compound  space group  system  theory  remark  result
Ti2ZrNi  P4/mmm  -  PET-OMat-S (machine-learned potential)  -  volume 17 Å³/atom
Ba₂Mg₂As₂O  I4/mmm  -  r²SCAN0  -  volume 23 Å³/atom
Pb₄Cd₂Se₃S₃  C2  -  r2SCAN  doubtful  mean electronic relative permittivity 12.84; long-wavelength refractive index (mean over directions) 3.584
YAgSn₂S₄ (yttrium silver tin sulfide)  P2/m  -  PBEsol  -  theoretical band gap 0.4 eV
hexagonal-diamond Ge  -  (0001) in-plane biaxial strain of +1.6%  r2SCAN  -  strain normal to the (0001) plane -0.423 %
CsKAuP (cesium potassium gold phosphide)  P2₁/m  -  PET-OMat-S (machine-learned potential)  -  shear modulus (Hill average) 3.73 GPa; Young's modulus (Hill average) 10.31 GPa; highest zone-centre vibration of the computed cell 280.7 cm⁻¹; Poisson's ratio (Hill average) 0.383; longitudinal speed of sound in a polycrystal 1.990 km/s; transverse speed of sound in a polycrystal 0.866 km/s
Mg₄SiGeO₈  P3m1  -  rigid-ion Morse (force field)  -  bulk modulus 110 GPa
α-Bi₂SeO₅  Aem2  ε = +1.6% along [001], all other strain components zero  HSE12+SOC  -  theoretical smallest direct gap 4.153 eV
intermetallic CdHfZn  I4mm  -  PET-OMat-S (machine-learned potential)  -  elastic constant C44 57.39 GPa; Poisson's ratio (Hill average) 0.298; longitudinal speed of sound in a polycrystal 3.686 km/s; transverse speed of sound in a polycrystal 1.976 km/s; elastic Debye temperature 245.4 K
Sr₂Mg₂SiGe  P4mm  -  PET-MAD-S 1.6 (machine-learned potential)  -  shear modulus (Hill average) 34.15 GPa; Young's modulus (Hill average) 81.37 GPa; elastic constant C11 97.71 GPa; elastic constant C12 13.04 GPa; elastic constant C13 27.03 GPa; elastic constant C33 67.54 GPa
KNO₂  Cm  -  PBEsol+D3(BJ)  -  theoretical smallest direct gap 2.448 eV
Sr₂CaTe₃ (strontium calcium telluride)  P-3m1  -  r2SCAN  -  theoretical smallest direct gap 2.923 eV
Mg₃Cd₃Se₂Te₄  P3m1  (0001) in-plane biaxial strain of -1%  GW (G₀W₀@r²SCAN)  -  theoretical band gap 2.0 eV
ordered Sn₀.₅Ge₀.₂₅Si₀.₂₅  C2/m  -  optB86b-vdW  doubtful: it includes the strain energy of another functional's geometry  formation energy 0.1 eV/atom
InNbF₆ (indium niobium fluoride)  Fm-3m  -  N12  -  theoretical band gap 2.9 eV
Mg₂Sc₆C (magnesium scandium carbide)  Fm-3m  -  PBEsol  without LO-TO splitting  highest zone-center phonon 458 cm-1